## tetragonal In1 N4 Sc2 Y1 [I-4m2, tetragonal], neutral Sc monovacancy (site 2 of 2), 32-atom cell, from the pure elements
PBE results
formation energy E_f: 8.61 eV

## stishovite (SiO2) [P4_2/mnm, tetragonal], neutral Si monovacancy, 24-atom cell, Si-rich
PBE results
remark: doubtful: it includes the strain energy of another functional's geometry
formation energy E_f: 13.53 eV

## monoclinic Al1 Ga1 In2 N4 [Cm, monoclinic], neutral N monovacancy (site 6 of 8), 32-atom cell, from the pure elements
PET-OMat-S (machine-learned potential) results
formation energy E_f: 2.32 eV

## rock-salt BaO, neutral Ba monovacancy, 32-atom cell, Ba-rich
PBE+D4 results
remark: doubtful: it includes the strain energy of another functional's geometry
formation energy E_f: 6.44 eV

## tetragonal Al1 F4 Tl1 [I4/mcm, tetragonal], neutral Al monovacancy, 24-atom cell, from the pure elements
LDA results
remark: doubtful: it includes the strain energy of another functional's geometry
formation energy E_f: 13.46 eV

## NaLiAl2Se4 [C2221], neutral Al vacancy (site 1 of 2), 32-atom cell, from the pure elements
r2SCAN+D3(BJ) results
formation energy E_f: 5.12 eV

## tetragonal Ga1 In1 N2 [P-4m2, tetragonal], neutral In monovacancy, 32-atom cell, from the pure elements
PBEsol results
formation energy E_f: 5.96 eV

## rhombohedral In1 N2 Sc1 [R-3m, rhombohedral], neutral N monovacancy, 28-atom cell, from the pure elements
PBEsol results
formation energy E_f: 2.92 eV

## rhombohedral Ge1 Ru4 Si3 [R3, rhombohedral], neutral Ru monovacancy (next to 1 Ge, 6 Ru and 6 Si), 32-atom cell, from the pure elements
PET-MAD-S 1.6 (machine-learned potential) results
formation energy E_f: 1.68 eV

## monoclinic Hf1 Mg4 O8 Ti1 [C2/m, monoclinic], neutral H in an interstitial position, 28-atom cell, from the pure elements
PBE results
remark: doubtful: it includes the strain energy of another functional's geometry
formation energy E_f: 1.19 eV

## rock-salt MgS [Fm-3m, cubic], neutral Mg interstitial, 54-atom cell, Mg-rich
r2SCAN results
formation energy E_f: 5.76 eV

## M'-type YTaO4, neutral Y monovacancy, 24-atom cell, from the pure elements
rev-vdW-DF2 results
remark: doubtful: it includes the strain energy of another functional's geometry
formation energy E_f: 14.97 eV

## rhombohedral C5 Si3 Ti2 [R3m, rhombohedral], neutral Ti monovacancy (site 1 of 2), 40-atom cell, from the pure elements
WC results
remark: doubtful: it includes the strain energy of another functional's geometry
formation energy E_f: 7.30 eV

## CdZnSSe [Pmm2], neutral S vacancy, 32-atom cell, from the pure elements
PET-OMat-S (machine-learned potential) results
formation energy E_f: 2.62 eV

## rhombohedral Bi1 Sb1 Sn1 Te4 [R3m, rhombohedral], neutral Te monovacancy (next to 3 Sb and 3 Sn), 28-atom cell, from the pure elements
LDA results
remark: doubtful: it includes the strain energy of another functional's geometry
formation energy E_f: 2.31 eV

## rhombohedral Al1 Ga2 In1 O6 [R3, rhombohedral], neutral Ga monovacancy (site 2 of 2), 40-atom cell, from the pure elements
PET-OMat-S (machine-learned potential) results
formation energy E_f: 8.75 eV

## trigonal As1 Ga1 In2 P2 [P3m1, trigonal], neutral In monovacancy (next to 3 As and 1 P), 24-atom cell, from the pure elements
MS2 results
remark: doubtful: it includes the strain energy of another functional's geometry
formation energy E_f: 3.21 eV

## monoclinic Ga2 In1 P3 [P2_1, monoclinic], neutral P monovacancy (site 3 of 3), 24-atom cell, from the pure elements
r2SCAN results
formation energy E_f: 3.62 eV

## tetragonal Al8 Cu1 Mo2 Ni1 [P4/mmm, tetragonal], neutral Mo monovacancy (next to 8 Al and 2 Ni), 24-atom cell, from the pure elements
AM05 results
remark: doubtful: it includes the strain energy of another functional's geometry
formation energy E_f: 3.13 eV

## trigonal C2 Ge3 Si3 [P3m1, trigonal], neutral C monovacancy (next to 1 Ge and 3 Si), 32-atom cell, from the pure elements
r2SCAN results
remark: doubtful: it includes the strain energy of another functional's geometry
formation energy E_f: -1.76 eV

## trigonal Al2 Ga1 P3 [P3m1, trigonal], neutral antisite Ga on the P sublattice (next to 1 Al and 3 Ga), 24-atom cell, from the pure elements
rSCAN results
remark: doubtful: it includes the strain energy of another functional's geometry
formation energy E_f: 2.76 eV

## sphalerite-type CdTe, neutral Te monovacancy, 32-atom cell, Te-rich
PBEsol results
formation energy E_f: 2.57 eV

## B1 ZrC, neutral C monovacancy, 32-atom cell, Zr-rich
PBE results
formation energy E_f: -0.74 eV

## InGaAlSb3 [P3m1], neutral Sb vacancy (next to 3 Al and 1 Ga), 24-atom cell, from the pure elements
r2SCAN results
remark: doubtful: it includes the strain energy of another functional's geometry
formation energy E_f: 3.47 eV